Computed values

At the HSE06 level, ordered Sn0.25Si0.125Ge0.625 (No. 8) (+1% biaxial strain in the (001) plane) shows a volume of 25.6 Å³ per atom. At the PBEsol level, KLaZr2O6 (No. 44) shows a volume of 13.8 Å³ per atom. At the r2SCAN level, Ta2TiWSi4 (No. 25) shows a volume of 15.3 Å³ per atom. At the AM05 level, Rb3AuCl2 (No. 139) shows a volume of 39.0 Å³ per atom. According to EAM (force field), L12 PtNi3 has a volume of 11.4 Å³ per atom. At the PET-MAD-S 1.6 (machine-learned potential) level, Sr3SeTe2 (P-3m1) shows a volume of 35.1 Å³ per atom. At the PET-OMat-S (machine-learned potential) level, NiPt3Co4 (C222) shows a volume of 12.8 Å³ per atom. According to r2SCAN, TaSe4 (No. 124) has a volume of 22.9 Å³ per atom.